When bismuth replacing magnesium in ordered Mg0.25Zn0.75Se in P-43m, No. 215 (alloy with an ordered atomic arrangement) is calculated with HSE, the E_ZPL (hole capture, initial charge 0) is 2.30 eV, the reorganization energy for hole capture by the q = 0 defect is 0.78 eV, the average phonon energy ⟨ħω⟩ for hole trapping at a defect of charge 0 is 13 meV, the lower limit on the Huang–Rhys factor for hole capture by a center of charge 0 is 58.8, the classical barrier ΔE_b for non-radiative hole capture in the 0 charge state is 0.73 eV and the vertical emission energy for radiative hole capture by the 0 state is 1.51 eV.

We ran r2SCAN with HSE06 band edges on gold at an interstitial site in macedonite (PbTiO3) (remark: a lower state may be missing) and found that its zero-phonon line for electron capture in charge state +3 is 1.59 eV.

When Pt on Cd's site in wurtzite CdS in P63mc is calculated with r2SCAN+rVV10 with HSE06 band edges, the zero-phonon line for electron capture in charge state +1 is 1.34 eV, the lattice relaxation energy for electron capture by the +1 charge state is 0.36 eV, the average vibrational quantum for electron capture by a centre of charge +1 is 27 meV, the Huang–Rhys factor (lower bound) for electron capture in the +1 charge state is 13.2, the classical barrier for nonradiative electron capture in the +1 charge state is 0.68 eV and the free-to-bound emission linewidth at 300 K (electron capture in charge state +1) is 0.34 eV.

We ran r2SCAN with HSE06 band edges on phosphorus replacing bismuth in Aurivillius-phase SrBi2Ta2O9 in Cmc21, No. 36 and found that its E_ZPL (hole capture, initial charge 0) is 2.83 eV, its reorganization energy for hole capture by the q = 0 defect is 1.06 eV, its average phonon energy ⟨ħω⟩ for hole trapping at a defect of charge 0 is 39 meV, its classical barrier ΔE_b for non-radiative hole capture in the 0 charge state is 0.73 eV and its emission linewidth at 300 K for hole capture by the 0 charge state is 0.60 eV.

We ran HSE on K on Y's site in YAG (Y3Al5O12) in Ia-3d and found that its zero-phonon line for electron capture in charge state -1 is 4.87 eV, its lattice relaxation energy for electron capture by the -1 charge state is 1.26 eV, its average vibrational quantum for electron capture by a centre of charge -1 is 67 meV, its Huang–Rhys factor (lower bound) for electron capture in the -1 charge state is 18.9, its classical barrier for nonradiative electron capture in the -1 charge state is 2.58 eV and its emission peak energy for radiative electron capture in charge state -1 is 3.61 eV.

We ran DD-RSH-CAM on nitrogen replacing sulfur in ordered ZnSe0.25S0.75 in P-43m, No. 215 (alloy with an ordered atomic arrangement) (remark: not converged with the cell's size; this method missed its lab check on levels) and found that its zero-phonon line for electron capture in charge state 0 is 3.10 eV, its lattice relaxation energy for electron capture by the 0 charge state is 0.65 eV, its average vibrational quantum for electron capture by a centre of charge 0 is 29 meV, its Huang–Rhys factor (lower bound) for electron capture in the 0 charge state is 22.5, its classical barrier for nonradiative electron capture in the 0 charge state is 2.30 eV and its emission peak energy for radiative electron capture in charge state 0 is 2.45 eV.

When Au on Ga's site in GaAl7N8 in Cm (an ordered alloy) is calculated with HSE, the E_ZPL (hole capture, initial charge -2) is 2.62 eV, the reorganization energy for hole capture by the q = -2 defect is 0.53 eV, the average phonon energy ⟨ħω⟩ for hole trapping at a defect of charge -2 is 74 meV, the lower limit on the Huang–Rhys factor for hole capture by a center of charge -2 is 7.1, the classical barrier ΔE_b for non-radiative hole capture in the -2 charge state is 2.05 eV and the vertical emission energy for radiative hole capture by the -2 state is 2.09 eV.

When bismuth replacing aluminum in ordered In0.25Al0.75As in P-43m, No. 215 (alloy with an ordered atomic arrangement) is calculated with HSE, the zero-phonon line for electron capture in charge state +1 is 1.22 eV, the lattice relaxation energy for electron capture by the +1 charge state is 0.15 eV, the average vibrational quantum for electron capture by a centre of charge +1 is 32 meV, the Huang–Rhys factor (lower bound) for electron capture in the +1 charge state is 4.6, the classical barrier for nonradiative electron capture in the +1 charge state is 1.97 eV and the emission peak energy for radiative electron capture in charge state +1 is 1.07 eV.

We ran DD-RSH-CAM on vanadium replacing gallium in ordered Ga0.25Al0.75P in P-43m, No. 215 (alloy with an ordered atomic arrangement) (remark: this method missed its lab check on levels) and found that its E_ZPL (hole capture, initial charge -1) is 1.84 eV, its reorganization energy for hole capture by the q = -1 defect is 0.23 eV, its average phonon energy ⟨ħω⟩ for hole trapping at a defect of charge -1 is 42 meV, its lower limit on the Huang–Rhys factor for hole capture by a center of charge -1 is 5.6, its classical barrier ΔE_b for non-radiative hole capture in the -1 charge state is 2.76 eV and its vertical emission energy for radiative hole capture by the -1 state is 1.61 eV.

When Ca on Si's site in diamond cubic Si in Fd-3m is calculated with HSE (remark: a charge may not be stable; not converged with the cell's size), the E_ZPL (hole capture, initial charge -1) is 0.60 eV.

When bismuth replacing indium in ordered In0.5Al0.5P in P-4m2, No. 115 is calculated with HSE, the zero-phonon line for electron capture in charge state +1 is 1.31 eV, the lattice relaxation energy for electron capture by the +1 charge state is 0.22 eV, the average vibrational quantum for electron capture by a centre of charge +1 is 40 meV, the Huang–Rhys factor (lower bound) for electron capture in the +1 charge state is 5.4, the classical barrier for nonradiative electron capture in the +1 charge state is 1.40 eV and the emission peak energy for radiative electron capture in charge state +1 is 1.10 eV.

We ran r2SCAN with HSE06 band edges on Re on In's site in InAl7N8 in Cm (an ordered alloy) and found that its E_ZPL (hole capture, initial charge +1) is 2.48 eV, its reorganization energy for hole capture by the q = +1 defect is 0.73 eV, its average phonon energy ⟨ħω⟩ for hole trapping at a defect of charge +1 is 74 meV, its lower limit on the Huang–Rhys factor for hole capture by a center of charge +1 is 9.9, its classical barrier ΔE_b for non-radiative hole capture in the +1 charge state is 1.04 eV and its emission linewidth at 300 K for hole capture by the +1 charge state is 0.58 eV.